Cu in Fm-3m, under a constant hydrostatic tension of 2 GPa, in tension along [100], other stresses relaxed, stress and strain counted from the hydrostatic state | DFT (r2SCAN) (remark: past the first instability in r2SCAN) | smallest copper–copper separation at maximum stress between atoms that were neighbours at zero strain: 2.38 angstrom | maximum Cu-Cu distance at maximum stress among pairs that are neighbors at zero strain: 2.99 angstrom